{"compound": "amorphous oxide with a metal composition of In:Ga:Zn = 1:3:6", "system": "O atom (bonded to 1 In, 1 Ga and 2 Zn; 3.62 Å from the defect) at interstitial H (charge +1; as a hydroxyl; nearest metals Ga at 2.4 Å, Ga at 2.5 Å, Zn at 2.6 Å, Zn at 2.7 Å and Ga at 2.9 Å)", "method": "HSE06 on r2SCAN geometries", "remark": "such values missed their lab check; a learned potential made the glass", "¹⁷O NMR quadrupolar coupling parameter C_Q [MHz]": 3.00}
{"compound": "gas-phase protolysis Ru(Me-amd)2(CO)2 + (CH3)2NNH2 → Ru(CH3N(CH3)NH)(Me-amd)(CO)2 + HMe-amd", "system": "HMe-amd: N,N'-dimethylacetamidine, Me-amd: N,N'-dimethylacetamidinate", "method": "ωB97X-D3(BJ)", "length of the newly formed Ru–N bond in the first product [angstrom]": 2.05, "Mayer bond order of the new Ru-N bond in the first product": 1.10, "Hirshfeld partial charge on the Ru atom of the first product [e]": 0.39, "H-N bond length in the second product (bond formed by the reaction) [angstrom]": 1.00, "second-product Mayer bond order for the newly created H–N bond": 0.97}
{"compound": "hydroxylated monoclinic HfO2(-111) surface (2.3 terminal OH/nm², 2.3 bridging OH/nm²)", "system": "C atom (in C2H6GaO; bonded to 2 H, C and Ga) of the adsorbed product of the step O-GaEt2* + H2O → O-GaEt(OH)* + C2H6 (earlier: GaEt3 binds at O-H and loses Et as C2H6), areal coverage of 0.76 per square nanometer", "method": "HSE06 ΔSCF on r2SCAN+rVV10 geometries", "remark": "its lab check passed, but had no case like this; the product may have lower forms", "EB(C 1s) (adsorbate-free surface E_vac = 0, calibrated to one experimental line) [eV]": 289.65}
{"compound": "rutile SnO2", "space_group": "P4_2/mnm", "system": "Cr_Sn defect, charge 0, spin 1, about D2h symmetry, nucleus: Sn with 6 O at 2.05 to 2.11 Å, 3.68 Å from the atom with the most spin, mean of 4 alike", "method": "PBEsol on HSE06 geometries", "remark": "the isotropic part lacks core polarization", "a_iso(¹¹⁹Sn) [MHz]": -56.2, "axial component b of the tin-119 hyperfine tensor (A∥ = A_iso + 2b) [MHz]": -2.19}
{"compound": "bare p(2×2) buckled-dimer (100) surface of germanium modified by adding 1.6 oxygen atoms per square nanometer", "system": "recoil ejection of O from the surface, O recoil perpendicular to and away from the surface, site 0.10 Å below the outermost atom, 2 O–Ge surface bonds, cell area 1.28 nm², 0 K", "method": "r2SCAN", "remark": "this method missed its lab check on differences between elements' cohesive energies", "vertical dissociation energy for removing a neutral oxygen atom at fixed geometry [eV]": 6.14}
{"compound": "surface reaction Ti(CH3)2* → Ti(CH3)* + CH3* on C54 TiSi2(131) (Si/Ti termination, a < b < c setting)", "method": "r2SCAN+rVV10//rev-vdW-DF2", "remark": "the same calculation in rev-vdW-DF2 missed its lab check; the surface itself rearranges; no saddle was found on the path", "barrier along the proposed path, relative to the adsorbed reactant [eV]": 1.07}
{"compound": "MoCl5 on the (321) surface of molybdenum precovered with 5.4 aluminum atoms per nm²", "system": "lateral cell area: 1.11 nm²", "method": "r2SCAN+rVV10//rev-vdW-DF2", "remark": "the same calculation in rev-vdW-DF2 missed its lab check on clean surfaces; it may split as it lands", "adsorption energy, with more negative values meaning stronger binding [eV]": -5.14}
{"compound": "2H-MoTe2 (P63/mmc) with a substitutional Nb_Mo density of 5.4×10²⁰ cm⁻³ (4.17% of the Mo sublattice)", "system": "layered crystal in bulk form, neutral dopant superlattice, r2SCAN+rVV10 cell parameters of the undoped host, SOC excluded", "method": "r2SCAN on r2SCAN+rVV10 geometries", "remark": "the same calculation in HSE06 missed its lab check", "calculated bandgap shift of the undoped host with the same number of holes and a uniform compensating background [eV]": 0.005}
{"compound": "amorphous oxide with a metal composition of In:Ga:Zn = 1:2:1", "system": "O atom (bonded to 1 Ga and 2 Zn; to 1 In, 1 Ga and 2 Zn without the defect; 3.08 Å from the defect) at an O vacancy (charge 0; the missing O was bonded to 1 In, 1 Ga and 1 Zn; nearest metals Ga at 1.7 Å, In at 1.8 Å, Zn at 1.9 Å, Ga at 3.7 Å and In at 4.0 Å)", "method": "r2SCAN", "remark": "such values missed their lab check; a learned potential made the glass", "¹⁷O NMR quadrupolar coupling parameter C_Q [MHz]": 4.99, "electric field gradient asymmetry parameter": 0.29}
{"compound": "ScAl", "space_group": "Pm-3m", "system": "vacancy-mediated migration of Ir, occupying the Al lattice site, associated with a missing Al atom", "method": "r2SCAN", "q_Bader(Ir) at the transition state [e]": -2.80, "magnetic moment of Ir at the transition state [Bohr magnetons]": 0, "transition-state relaxation volume [Å³]": 2.6, "shortest Ir–Sc separation in the transition-state geometry [angstrom]": 2.78, "shortest Ir–Al separation in the transition-state geometry [angstrom]": 3.16}
{"compound": "amorphous In-Ga-Zn oxide (In:Ga:Zn = 1:4:1)", "system": "O atom (bonded to 3 Ga; 2.36 Å from the defect) at an O vacancy (charge +2; the missing O was bonded to 3 Ga; nearest metals Ga at 1.7 Å, Ga at 2.3 Å, Ga at 2.3 Å, Ga at 3.4 Å and Ga at 3.6 Å)", "method": "LAK on r2SCAN geometries", "remark": "such values missed their lab check; a learned potential made the glass", "¹⁷O NMR quadrupolar coupling parameter C_Q [MHz]": 5.00}
{"compound": "β-Si3N4", "system": "V_N-C_Si complex, N site, CN = 3 (Si), d_avg = 1.73 Å, M = 0 μB (q = +3), 1 μB (q = +2)", "method": "r2SCAN", "remark": "one charge is never the lowest (negative U)", "ΔQ (+3/+2) [amu^½ Å]": 4.13, "largest atomic displacement between the +3 and +2 charge states [angstrom]": 0.53}
{"compound": "gas-phase ligand exchange MoCp2Cl2 + Al(CH3)3 → Mo(CH3)Cp2Cl + Al(CH3)2Cl", "method": "ωB97M-V//ωB97X-D3(BJ)", "remark": "not checked against measurements; spin-contaminated; a far lower saddle may exist", "enthalpy of the singlet transition state relative to the separated reactants at 298 K [kJ mol⁻¹]": 23.1}
{"compound": "Fe on In's site near the interface of amorphous HfO2 on amorphous In3GaZn2O8", "system": "0.7 Å into the amorphous In3GaZn2O8 from interface 2, at a site bonded to 6 O", "method": "HSE06", "remark": "one site in one model; includes a wider rearrangement of the stack", "disproportionation energy U_eff for 2 D^q → D^(q+1) + D^(q−1), q = 0 [eV]": 1.59}
{"compound": "rhombohedral BaTiO3", "space_group": "R3m", "system": "Si_O defect, optimal growth conditions for doping, Si at -0.73 eV and O at -5.09 eV on a chemical-potential scale where the pure elements are 0", "method": "r2SCAN with HSE06 band edges", "remark": "an unsure finite-size correction; not checked against measurements", "E_form at the VBM (q = +6) [eV]": -13.35, "defect formation energy at mid-gap [eV]": -1.47}
{"compound": "amorphous In-Ga-O with In:Ga = 2:1", "system": "O atom (bonded to 2 In and 1 Ga; 3.31 Å from the defect) at interstitial H (charge -1; as H on metal; nearest metals In at 1.9 Å, In at 2.0 Å, In at 2.3 Å, Ga at 3.2 Å and In at 3.3 Å)", "method": "r2SCAN", "remark": "not checked against measurements; a learned potential made the glass; usually not the lowest form at this charge; without the cell's charged background, about 0.2 eV higher per unit of positive charge; with the core hole its sign may differ", "initial-state contribution to the O 1s binding energy shift from the average over O atoms in the defect-free film [eV]": -0.16, "initial-state O 1s core-level binding energy shift relative to the same atom in the defect-free structure [eV]": -0.16}
{"compound": "4H-SiC", "system": "O_i-Ga_Si complex, 4H polytype, charge 0, spin 1/2, on the quasi-cubic site of Si, about Cs symmetry, nucleus: C with 1 O at 1.35 Å and 2 Si at 1.81 Å, with the most spin", "method": "r2SCAN on HSE06 geometries", "remark": "in a test radical the isotropic part was over 25% off the all-electron value", "isotropic ¹³C hyperfine coupling constant [MHz]": 131, "¹³C anisotropic hyperfine parameter b (A∥ = a + 2b) [MHz]": 69.0}
{"compound": "H interstitial near the interfaces of a Hf0.5Zr0.5O2/SiO2/Si(001) gate stack", "system": "1.7 Å into the amorphous SiO2 from interface 2, the first interface of SiO2 with Hf0.5Zr0.5O2, bonded to 1 O at charge +1, bonded to 2 Hf at charge -1, Fermi level at the VBM of Si, against H2 molecules", "method": "r2SCAN", "remark": "one site in one model; not checked against measurements", "formation energy, charge state +1 [eV]": 0.09, "formation energy, charge state 0 [eV]": 2.41}
{"compound": "amorphous oxide with a metal composition of In:Ga:Zn = 4:1:1", "system": "O atom (neighbours Zn at 1.96 Å (which has 4 O), In at 2.12 Å (5 O), In at 2.20 Å (6 O), In at 2.24 Å (5 O)), defect-free cell from quench 5, reconstructed into a lower-energy geometry, 1 eV spectral smearing, energy scale anchored to the experimental peak of ZnO", "method": "r2SCAN with a full core hole", "remark": "such values missed their lab check; a learned potential made the glass", "O K-edge onset energy (σ = 0.25 Mb) [eV]": 531.98, "center of gravity of the O K-edge absorption from 528 to 548 eV [eV]": 538.28, "energy of the 1st of 2 peaks in the oxygen K-edge X-ray absorption spectrum [eV]": 533.5, "energy of the 2nd of 2 peaks in the O K-edge XANES [eV]": 537.8}
{"compound": "wurtzite AlN", "space_group": "P63mc", "system": "Be on Al's site next to Si on Al's site, charge +1, spin 1/2, about Cs symmetry, nucleus: N with 4 Al at 1.89 to 1.90 Å, 2.89 Å from the atom with the most spin, mean of 2 alike", "method": "HSE06", "spin-up minus spin-down p occupation in the atom's PAW sphere [electrons]": 0.032}
{"compound": "Ru", "space_group": "P6_3/mmc", "system": "cleavage fracture on a (0001) plane decorated with Pt_Ru substitutional defects, Pt areal density 3.95 nm⁻², i.e. 1 per 4 in-plane primitive cells, uncharged cell, interlayer spacing 2.13 Å at the cut", "method": "r2SCAN+rVV10 on r2SCAN geometries", "remark": "the same calculation in r2SCAN missed its lab check", "relaxed ΔW_sep per Pt atom (bulk-to-surface E_seg, negative if embrittling) [eV]": -0.78, "relative change in relaxed W_sep vs. the pure crystal [%]": -7.6}
{"compound": "glassy GeSe2", "system": "one N2 molecule, energetically preferred site in one glass model, centered 3.5 Å from the nearest atom of the unperturbed network, closest approach N–Se at 3.53 Å", "method": "PBE0-D3(BJ) on r2SCAN+rVV10 geometries", "remark": "not checked against measurements; a learned potential made the glass", "solution energy (relative to the free gas, negative if bound) [eV]": -0.25}
{"compound": "Y/Ag(111) (single adatom)", "method": "r2SCAN+rVV10", "remark": "this method missed its lab check on metal adatoms", "adsorption energy relative to the free atom (negative = bound) [eV]": -3.137}
{"compound": "rutile TiO2", "space_group": "P4_2/mnm", "system": "Tc_Ti defect, charge -2, spin 3/2, about Cs symmetry, nucleus: Ti with 6 O at 2.00 to 2.03 Å, 3.58 Å from the atom with the most spin", "method": "r2SCAN on HSE06 geometries", "remark": "hardly checked against measurements for such a metal; this charge is never the stable one; much of the isotropic part may be the PAW potential's error; the orbital term is left out, and may be large; in a test radical the isotropic part was over 25% off the all-electron value", "isotropic HFCC of titanium-47 [MHz]": 2.29}
{"compound": "Zr(CH3)2Cp2 adsorbed on Si-terminated ZrSi2(021) (axes c < a < b)", "method": "detailed balance with unit sticking on optB88-vdW//rev-vdW-DF2", "remark": "the same calculation in rev-vdW-DF2 missed its lab check on binding energies", "log10 k_des (s⁻¹) at 200 °C": 5.8, "log10 k_des (s⁻¹) at 300 °C": 8.0, "log10 k_des (s⁻¹) at 400 °C": 9.5}
{"compound": "the reaction TiCpCl3* + SiCl3* → TiCpCl2* + SiCl4* on Si/Ti-terminated Ti5Si3(0001)", "method": "r2SCAN+rVV10//rev-vdW-DF2", "remark": "this method puts whole depositions too far uphill; run without spin, with rev-vdW-DF2's change with spin added; the program warned about an electronic state; an adsorbate's ring lies on the surface, and has nearly left its metal", "ΔE of reaction with adsorbates at infinite separation [eV]": 0.01}
{"compound": "amorphous In-Zn-O with In:Zn = 1:2", "system": "O atom (of a hydroxyl; neighbours Zn at 1.96 Å (which has 5 O), Zn at 2.02 Å (4 O), Zn at 2.03 Å (4 O); H at 0.968 Å; 0.97 Å from the defect) at interstitial H (charge +1; as a hydroxyl; nearest metals Zn at 2.5 Å, Zn at 2.6 Å, Zn at 2.6 Å, Zn at 2.7 Å and Zn at 2.9 Å)", "method": "HSE06 ΔSCF on r2SCAN geometries", "remark": "a learned potential made the glass; without the cell's charged background, about 0.2 eV higher per unit of positive charge", "core-electron binding energy shift ΔCEBE of O 1s from the O mean in the defect-free film [eV]": 1.92}
{"compound": "bare GaAs(110)", "system": "surface As atom (bonded to 3 Ga, and to Ta of the adsorbate; 0.2 Å below the adsorbate-free surface's top heavy atom) beside intact adsorbed TaCl5, coverage 0.74 per nm²", "method": "HSE06 ΔSCF on r2SCAN+rVV10 geometries", "remark": "its lab check passed, but had no case like this; its calibration, in a metal, may not carry over", "EB(As 3d5/2) (adsorbate-free surface E_vac = 0, calibrated to one experimental line) [eV]": 45.95}
{"compound": "amorphous Ga-Zn oxide (Ga:Zn = 5:1)", "system": "Ga atom (bonded to 6 O; to 5 O without the defect; 3.97 Å from the defect) at interstitial H (charge -1; as a hydroxyl; nearest metals Ga at 2.4 Å, Ga at 2.5 Å, Ga at 2.5 Å, Ga at 2.6 Å and Zn at 2.6 Å)", "method": "r2SCAN", "remark": "such values missed their lab check; a learned potential made the glass; metals trap two of the electrons; includes a lasting rearrangement of the glass", "C_Q(⁷¹Ga) [MHz]": -16.6, "electric field gradient asymmetry parameter": 0.48}
{"compound": "an extra Mg atom in amorphous SiOCN with 11% H", "system": "charge +2, Fermi level at mid-gap, mean over cells' lowest sites", "method": "r2SCAN+rVV10 on r2SCAN geometries", "remark": "not checked against measurements; the glass is a bond-switching model", "solution energy referenced to bulk Mg [eV]": 0.41, "formation energy with μ_Mg set to the energy of an isolated Mg atom [eV]": -1.40}
{"compound": "Ti", "space_group": "P6_3/mmc", "system": "suspended (10-10)-oriented film, 0.76 nm in thickness,, 6 atomic planes, top and bottom Ti-terminated and truncated 0.85 Å above the next plane, [1-210] transport at 300 K", "method": "r2SCAN", "remark": "not checked against measurements; a lower magnetic state may have been missed; the relaxation wasn't fully converged; magnetic here, unlike the bulk, perhaps spuriously; functionals differ widely on its moments", "width-normalised Sharvin conductance GSh/W [G₀/nm]": 5.20, "ballistic Landauer conductance per cross-sectional area G/A [×10¹⁵ S/m²]": 0.529, "Sharvin conductance per unit area relative to the bulk value": 0.864, "σ/σ_bulk in the constant relaxation time approximation with τ = τ_bulk": 0.738, "relative contribution of the majority spin channel to the total ballistic conductance [%]": 68}
{"compound": "polar tetragonal (P4mm) BaTiO3(001) slab between the (001) faces of two short-circuited iron electrodes", "system": "16 cation planes thick, ending in TiO2 below and BaO above, bcc Fe strained to fit the film, abrupt single-domain model, polarized away from the top interface", "method": "PBEsol on r2SCAN+rVV10 geometries", "remark": "the same calculation in HSE06 missed its lab check; carriers spilled into the film in r2SCAN+rVV10, so barriers and fields reflect a pinned band edge, not the interface", "electron Schottky barrier height with polarization pointing away from the interface [eV]": -0.15, "electron Schottky barrier height with polarization pointing toward the interface [eV]": -0.15, "p-type Schottky barrier with polarisation pointing away from the interface [eV]": 1.98, "hole injection barrier at the electrode to which the polarization points [eV]": 1.98}